Computed values

H interstitial adjacent to the As-terminated GaAs(001)/Al2O3 interface (3.5 Å into the amorphous Al2O3 from interface 2, the lower As-terminated (001) face of GaAs against Al2O3, bonded to 1 O at charge +1, bonded to 1 Al at charge -1) was studied in hybrid DFT (HSE06) (remark: one site in one model; its depth differs with its charge; this method missed its lab check), where its transition level above valence band of GaAs (+1/-1) equals 0.25 eV, its transition level below conduction band of GaAs (+1/-1) equals 1.00 eV, its transition level above valence band of amorphous Al2O3 (+1/-1) equals 3.94 eV and its transition level below conduction band of amorphous Al2O3 (+1/-1) equals 1.50 eV.